First-principles data

hybrid DFT (HSE06) gives CsPdO6Br in P312 a density of 4.704 g/cc, an avg. NN distance rNN of 1.942 Å, a lattice constant a of 4.973 Å, a unit cell dimension c of 6.844 Å and a ⟨d⟩ from the Br site to its 6 NNs of 1.782 Å.
DFT-LDA gives HgGa4P4Te in #160 (-3.6% biaxial strain in the (0001) plane) a cell volume per atom of 21 A^3/atom.
PET-OMat-S (machine-learned potential) predicts that Mg2Zn5Se7 in #160 has an E_f of -0.9 eV/atom.
hybrid DFT (HSE06) predicts that RbKPdCl4 in #47 has an E_f of -1.6 eV/atom.